First-principles data

compound, system, method, remark, result
atomic I adsorbed on Si-terminated PtSi(011) (axes b < a < c) precovered with 3.8 CH3 per nm², 1.58 nm² cell, rev-vdW-DF2, this method missed its lab check on clean surfaces, "surface binding energy of the adsorbate, Eb (negative if bound) -2.83 eV; coverage-induced change in adsorption energy from the clean surface (positive if weaker) -0.10 eV"
Ru(EtCp)2 adsorbed on Ru(10-15) precovered with 5.9 NH per nm², lateral cell area: 1.69 nm², RPBE//rev-vdW-DF2, "the same calculation in rev-vdW-DF2 missed its lab check on clean surfaces; the layer rearranges into a higher form than its reference, and a lower one may exist; an adsorbate's ring lies on the surface, and has nearly left its metal; an adsorbed state may be short-lived; the search may have missed a lower arrangement of the layer", "surface binding energy of the adsorbate, Eb (negative if bound) 1.45 eV; coverage-induced change in adsorption energy from the clean surface (positive if weaker) 1.16 eV"
adsorbed SiH4 on the Si-terminated (110) surface of Mo3Si at a preadsorbed Si coverage of 17.7 atoms nm⁻², lateral cell area: 1.35 nm², optB88-vdW//rev-vdW-DF2, the same calculation in rev-vdW-DF2 missed its lab check on clean surfaces; the search may have missed a lower arrangement of the layer, "surface binding energy of the adsorbate, Eb (negative if bound) -0.40 eV"
CH3 on Al/Sc-terminated Al3Sc(111) with preadsorbed acac (2.5 nm⁻²), "2.03 nm² cell, acac: acetylacetonate", r2SCAN+rVV10//rev-vdW-DF2, the same calculation in rev-vdW-DF2 missed its lab check on clean surfaces, "surface binding energy of the adsorbate, Eb (negative if bound) -1.81 eV"
BCl3 on the clean zb-ZnS(110) surface, "molecular adsorbate, areal density 0.82 nm⁻²", r2SCAN+rVV10, this method missed its lab check, "adsorption energy, negative when adsorption is favourable -0.94 eV"
HCOOH/Ir(211) with 1.6 acac nm⁻² preadsorbed, "1.82 nm² cell, acac: acetylacetonate", rev-vdW-DF2, this method missed its lab check on clean surfaces; the layer rearranges into a lower form than its reference; the search may have missed a lower arrangement of the layer, "surface binding energy of the adsorbate, Eb (negative if bound) -0.99 eV"
Al(CH3)2Cl adsorbed on Al/Cu-terminated η2-CuAl(001) (axes b < c < a), -, rev-vdW-DF2, this method missed its lab check, "surface binding energy of the adsorbate, Eb (negative if bound) -1.61 eV; E_f (vs. Al(s), CH4(g), HCl(g), H2(g)) -1.47 eV"
O2 on α-cristobalite SiO2(101) with 4.9 Cl/nm², "molecular adsorbate, areal density 0.61 nm⁻²", ωB97M-V//r2SCAN+rVV10, not checked against measurements, "adsorption energy, negative when adsorption is favourable -0.14 eV"